Calculations on TiCl<sub>4</sub> adsorbed on Mo(110)-(2×1)-O with 0.5 ML O in threefold hollows (adsorbed as the whole molecule, 0.89 per square nanometre) with r2SCAN+rVV10 (remark: not checked against measurements; partly dissociated, with a bond stretched by over 18%; at best metastable, as a reacted form is lower in r2SCAN+rVV10) yield an adsorption energy, negative when adsorption is favourable of -2.10 eV.
With r2SCAN+rVV10//rev-vdW-DF2, we obtain for BH3 adsorbed on Ni(111) (remark: the same calculation in rev-vdW-DF2 missed its lab check) a surface binding energy of the adsorbate, E<sub>b</sub> (negative if bound) of -2.55 eV.
With RPA@PBEsol//r2SCAN+rVV10, we obtain for NH<sub>3</sub> on chlorine-terminated monoclinic HfO<sub>2</sub>(-111) with terminal and bridging Cl densities of 2.3 and 6.9 per nm² (adsorbed as the whole molecule, 0.76 per square nanometre) (remark: not checked against measurements) an adsorption energy, negative when adsorption is favourable of -0.63 eV.
With r2SCAN+rVV10, we obtain for SiH2(NHtBu)2 adsorbed on bare Ge(100), with buckled dimers (p(2×2)) (adsorbed as the whole molecule, 0.39 per square nanometre) (remark: this method missed its lab check) an adsorption energy, negative when adsorption is favourable of -1.37 eV.
Calculations on HF adsorbed on the bare (111) facet of Pd (adsorbed as the whole molecule, 0.95 per square nanometre) with rev-vdW-DF2 (remark: the same calculation in r2SCAN+rVV10 missed its lab check) yield an adsorption energy, negative when adsorption is favourable of -0.19 eV.
With HSE06-D3//r2SCAN+rVV10, we obtain for OH adsorption on the bare alpha-quartz SiO<sub>2</sub>(0001) slab capped by siloxane bridges (adsorbed as the whole molecule, 0.70 per square nanometre) (remark: not checked against measurements; a bond of the surface opens) an adsorption energy, negative when adsorption is favourable of -0.82 eV.
With RPBE//rev-vdW-DF2, we obtain for MeCpH adsorbed on Ir(211) (MeCpH: 1-methylcyclopentadiene) (remark: the same calculation in rev-vdW-DF2 missed its lab check) a surface binding energy of the adsorbate, E<sub>b</sub> (negative if bound) of -1.94 eV and a formation energy w.r.t. CH<sub>4</sub>(g) + H<sub>2</sub>(g) of 5.19 eV.
Calculations on SiF<sub>2</sub> on a Si(100)-(2×1) slab whose dimer atoms each carry one H (adsorbed as the whole molecule, 0.85 per square nanometre) with r2SCAN+rVV10 (remark: not checked against measurements; at best metastable, as a reacted form is lower in r2SCAN+rVV10) yield an adsorption energy, negative when adsorption is favourable of -0.41 eV.
With RPBE-D3//r2SCAN+rVV10, we obtain for H<sub>2</sub>Se on amorphous Al<sub>2</sub>O<sub>3</sub> with 7.2 OH/nm² (adsorbed as the whole molecule, 0.90 per square nanometre) (remark: not checked against measurements; one small patch, and a learned potential made the glass; the surface is metastable, as it has a lower form) an adsorption energy, negative when adsorption is favourable of -0.57 eV.
Calculations on TiCl<sub>4</sub> on GaN(0001) with 75% of top Ga sites capped by NH<sub>2</sub> and 25% by NH<sub>3</sub> (adsorbed as the whole molecule, 0.95 per square nanometre) with HSE06-D3//r2SCAN+rVV10 (remark: not checked against measurements; the slab has an unscreened polarization field) yield an adsorption energy, negative when adsorption is favourable of -0.55 eV.
Calculations on SiH2F2 adsorbed on Ni-terminated δ-Ni2Si(100) (axes b < a < c) with optB88-vdW//rev-vdW-DF2 (remark: the same calculation in rev-vdW-DF2 missed its lab check) yield a surface binding energy of the adsorbate, E<sub>b</sub> (negative if bound) of -1.63 eV and a formation energy relative to HF(g), SiH<sub>4</sub>(g) and H<sub>2</sub>(g) of -4.21 eV.
With r2SCAN+rVV10//rev-vdW-DF2, we obtain for PH<sub>3</sub> adsorbed on the Al-terminated RuAl(100) surface (remark: the same calculation in rev-vdW-DF2 missed its lab check) a surface binding energy of the adsorbate, E<sub>b</sub> (negative if bound) of -0.79 eV.
With HSE06-D3//r2SCAN+rVV10, we obtain for HF on the hydrogen-terminated diamond (111) surface (one H per top-layer C atom) (adsorbed as the whole molecule, 1.14 per square nanometre) (remark: not checked against measurements) an adsorption energy, negative when adsorption is favourable of -0.11 eV.
With rev-vdW-DF2//r2SCAN+rVV10, we obtain for TiCl4 adsorbed on chlorinated rutile TiO2(110), with 2.6 terminal Cl and 2.6 bridging Cl per nm² (coverage 0.87 per nm², intact) (remark: not checked against measurements; depends on the slab's thickness) an adsorption energy, negative when adsorption is favourable of -0.46 eV.
With HSE06-D3//r2SCAN+rVV10, we obtain for SiMe3(NHSiMe3) adsorbed on fluorinated wurtzite ZnO(10-10), with 11.9 F per nm² (adsorbed as the whole molecule, 0.50 per square nanometre) (remark: not checked against measurements; the surface is metastable, as it has a lower form; a bond of the surface opens) an adsorption energy, negative when adsorption is favourable of -1.63 eV.
Calculations on CO on a tetragonal MoSi<sub>2</sub>(110) surface terminated by both Mo and Si atoms with r2SCAN+rVV10//rev-vdW-DF2 (remark: the same calculation in rev-vdW-DF2 missed its lab check) yield a surface binding energy of the adsorbate, E<sub>b</sub> (negative if bound) of -2.08 eV and a formation energy relative to CH<sub>4</sub>(g), H<sub>2</sub>O(g) and H<sub>2</sub>(g) of 0.99 eV.
Calculations on atomic F adsorbed on fluorinated rutile SnO2(110), with 4.7 terminal F and 4.7 bridging F per nm² (adsorbate surface density 0.78 × 10¹⁸ m⁻²) with rev-vdW-DF2//r2SCAN+rVV10 (remark: not checked against measurements; depends on the slab's thickness) yield an adsorption energy, negative when adsorption is favourable of -0.65 eV and an adsorption energy referenced to half a gas-phase F<sub>2</sub> molecule of 0.53 eV.
Calculations on atomic Cl adsorbed on bare TiN(111), ending in Ti (adsorbate surface density 1.08 × 10¹⁸ m⁻²) with vdW-DF2 (remark: the same calculation in r2SCAN+rVV10 missed its lab check) yield an adsorption energy, negative when adsorption is favourable of -4.97 eV and an adsorption energy referenced to half a gas-phase Cl<sub>2</sub> molecule of -3.83 eV.
Calculations on Ni(tmeda)Cl2 adsorbed on Ni/Si-terminated NiSi(111) precovered with 2.6 Si per nm² (1.54 nm² cell, tmeda: tetramethylethylenediamine) with rev-vdW-DF2 (remark: this method missed its lab check on clean surfaces; an adsorbed state may be short-lived) yield a surface binding energy of the adsorbate, E<sub>b</sub> (negative if bound) of -1.90 eV.
With r2SCAN+rVV10//rev-vdW-DF2, we obtain for CH3CH2CH3 adsorbed on Si-terminated ZrSi2(021) (axes c < a < b) (remark: the same calculation in rev-vdW-DF2 missed its lab check) a surface binding energy of the adsorbate, E<sub>b</sub> (negative if bound) of -0.31 eV and a formation energy w.r.t. CH<sub>4</sub>(g) + H<sub>2</sub>(g) of 1.20 eV.
With RPBE//rev-vdW-DF2, we obtain for AlH3(N(CH3)3) adsorbed on Al/Sc-terminated Al3Sc(111) precovered with 10.3 Sc per nm² (surface cell area 1.16 nm²) (remark: the same calculation in rev-vdW-DF2 missed its lab check on clean surfaces; it may split as it lands) a surface binding energy of the adsorbate, E<sub>b</sub> (negative if bound) of -1.88 eV.
With HSE06-D3//r2SCAN+rVV10, we obtain for acetylacetone (enol) adsorbed on 4H-SiC(0001), with one OH on each top Si atom (adsorbed as the whole molecule, 1.02 per square nanometre) (remark: not checked against measurements; an idealized termination) an adsorption energy, negative when adsorption is favourable of -0.60 eV.
With r2SCAN+rVV10//rev-vdW-DF2, we obtain for PtCl₂ adsorbed at the (011) face of PtSi with Si termination (axis convention b < a < c) (remark: the same calculation in rev-vdW-DF2 missed its lab check) a surface binding energy of the adsorbate, E<sub>b</sub> (negative if bound) of -4.82 eV and a ΔE<sub>f</sub> (vs. Pt(s), HCl(g), H<sub>2</sub>(g)) of -1.92 eV.
Calculations on atomic Cl adsorbed on Si-terminated C54-TiSi2(111) precovered with 8.8 Br per nm² (surface cell area 1.36 nm²) with r2SCAN+rVV10//rev-vdW-DF2 (remark: the same calculation in rev-vdW-DF2 missed its lab check on clean surfaces; the surface itself rearranges; an adsorbed state may be short-lived; the layer has a lower arrangement that the search missed; the search may have missed a lower arrangement of the layer; may include a further rebuilding of the surface; the layer is metastable) yield a surface binding energy of the adsorbate, E<sub>b</sub> (negative if bound) of -2.89 eV and an E<sub>ads</sub> − E<sub>ads</sub>(clean surface), positive if weaker of 0.43 eV.